Within r²SCAN, a (110) slab of Zr2NbIn (P4/mmm) (12.4 Å slab) is found to have a specific surface energy of 1.70 J/m^2. Zn substituting for Fe (site 4 of 5) in Fe5Co3B4 (Cm) (1 in 15) was studied in r²SCAN, where its energy of substitution equals 1.01 eV. Within WC, the (11-20) surface of Ga3BN2P2 (P3m1) (6.7 Å film) (remark: doubtful: it includes the strain energy of another functional's geometry) is found to have a specific surface energy of 0.67 J/m^2. Within SevenNet-l3i5 (machine-learned potential), the (010) surface of Ba3Zn2P4 (C2/m) (4.3 Å film) is found to have a specific surface energy of 0.42 J/m^2.